Computed values

BiCrO3 in Pnma, bismuth-site antimony, 1 out of 8 by DFT-PBEsol (remark: not the ground state) -> cell spin magnetic moment 24 μB, largest single-site spin moment (m_max) 2.495 μB
AlVO4 (001) surface in C2/m, thickness t = 6.0 Å by BEEF-vdW (remark: doubtful: it includes the strain energy of another functional's geometry) -> surface formation energy 0.3 J/m2
minium (Pb3O4), lead-site iron (3-fold site), 1 out of 12 by DFT-PBEsol -> substitution energy E_sub 1.0 eV
La6NiSn2 in Fm-3m by r²SCAN+rVV10 -> computed energy gap 0.0 eV
chalcopyrite CuBSe2 in I-42d, Cr substituting for Cu, 1 in 8 by BEEF-vdW -> cell spin magnetic moment 5.001 μB, largest single-site spin moment (m_max) 3.915 μB
Ti3In in Pm-3m by DFT (r2SCAN) -> volume per atom 18 Å³ per atom
Ta5Fe in P4/mmm, (110) surface, 4.5 Å film by DFT-PBEsol (remark: doubtful) -> N(E) within ~0.2 eV of E_F 1.116 states/eV per atom
Ti5Fe4Rh in P4/mmm by DFT (r2SCAN) (remark: doubtful) -> lowest zone-center optical phonon frequency (negative if imaginary) 64.67 cm^-1